Calculated properties

compound; case; functional; remark; filled H KS level vs. CBM, -1 charge state [eV]
interstitial H in amorphous In-Ga-Sn-Zn oxide (In:Ga:Sn:Zn = 2:1:1:2); site-averaged; HISS; "a learned potential made the glass; leaves out levels buried in the valence band, so may be too shallow"; -2.72